At the rev-vdW-DF2 level, B2 RuAl (space group Pm-3m) (on the lattice of RuGa) (remark: without LO-TO splitting) shows a top zone-centre optical mode of 292 cm⁻¹.
According to r2SCAN, LiNi3Cu3Sn (space group Amm2) (-2.4% biaxial strain in the (100) plane) has a d_max from Cu to its first coordination shell of 2.675 Å and an out-of-plane strain normal to (100) of 1.612 %.
In experiments on In0.5Al0.5N (alloy, wurtzite, P63mc), the optical gap is 2.56 eV (film, sputtered on sapphire, degenerate n-type 10^20-10^21 cm-3, Burstein-Moss shifted). At the PBE0@PBE level, ordered In0.5Al0.5N (space group R3m) shows a calculated band gap of 2.37 eV.
According to PET-OMat-S (machine-learned potential), Ni3Cu3Sn2 (space group Pmm2) (+1% biaxial strain in the (100) plane) has an average volume per atom of 13.7 Å³ per atom.